Pd5Cd4Si (P4/mmm)
functional: DFT (r2SCAN)
mean absorption of a small sphere in water from 700 to 1350 nm: 4.2 μm² per μm³
mean absorption of a small sphere in water from 400 to 700 nm: 28.1 μm² per μm³

La3SnN (Pm-3m)
functional: DFT (r2SCAN)
plasma energy in r2SCAN: 4.13 eV
resistivity at 300 K of a square wire 8 nm wide in r2SCAN: 56.7 μΩ cm
phonon-limited resistivity at 77 K by Ziman's formula in r2SCAN: 8.49 μΩ cm
rise of the phonon-limited resistivity with temperature at 300 K in r2SCAN: 0.36 % per K
Drude lifetime of the electrons at 300 K in r2SCAN: 6.5 fs
ratio of the highest to the lowest resistivity by direction in r2SCAN: 1

NbMoCo (Fmmm)
functional: PBEsol with the coupling to phonons
Sommerfeld coefficient γ: 12.06 mJ/(mol K²)

Fe2NbIn (Fm-3m)
functional: r2SCAN+rVV10
formation energy: 0.02 eV per atom

CsSnI2Cl (Pmc21)
functional: r2SCAN+rVV10
mean electron effective mass: 0.17 electron masses

NaTl2AlF6 (Fm-3m)
functional: r2SCAN+rVV10
volume: 14.0 Å³ per atom

TiCu4Ag (F-43m)
functional: DFT (PBE)
formation energy: -0.04 eV per atom

Rb2Cd(CO3)2 (R-3m)
functional: DFT (r2SCAN)
electronic permittivity: 2.71
lowest optical vibration: 66 cm⁻¹
highest vibration at Γ, with the longitudinal shift: 1527 cm⁻¹
polar coupling factor 1/ε∞ − 1/ε0: 0.232